Simulation summary

DFT-PBE gives the neutral In_Ga defect in ordered In0.5Ga0.5AlO3 (space group R3, No. 146) (40-atom cell, chemical potentials of the pure elements) (remark: doubtful: it includes the strain energy of another functional's geometry) a defect formation energy of 1.48 eV.
PET-OMat-S (machine-learned potential) gives the (10-10) surface of ZrS (space group P63/mmc) (8.7 Å film) a surface formation energy of 1.00 J/m^2.